First-principles data

Q: What does r2SCAN+rVV10 give for a substrate-free HfO2 film 6 cation layers thick, cut parallel to the (001) plane of the tetragonal P42/nmc crystal (H2O adsorbed on both surfaces at 2 per 25 Å² each, indexed to lattice parameters 3.6, 3.6 and 5.2 Å) (remark: not checked against measurements)?
A: The parent-crystal ΔE vs. bulk monoclinic (P21/c) is 127.8 meV per cation.

Task: estimate the LDA on r2SCAN+rVV10 geometries result for a substrate-free Hf0.5Zr0.5O2 film 8 cation layers thick, cut parallel to the (100) plane of the tetragonal P42/nmc crystal (Miller indices referred to a 3.6 × 3.6 × 5.2 Å cell, alternating Hf and Zr planes, 3 O each replaced by 2 F per surface per 37 Å² cell) (remark: not checked against measurements).
Answer: parent-crystal ΔE vs. bulk monoclinic (P21/c) 84.5 meV per cation

Task: estimate the LDA on r2SCAN+rVV10 geometries result for a substrate-free ZrO2 film 8 cation layers thick, cut parallel to the (112) plane of the tetragonal P42/nmc crystal (Miller indices based on a 3.6 × 3.6 × 5.2 Å unit cell, replacement of 3 O with 2 N, 1 such per 37 Å² cell on each surface) (remark: not checked against measurements).
Answer: parent-crystal ΔE vs. bulk monoclinic (P21/c) 54.7 meV per cation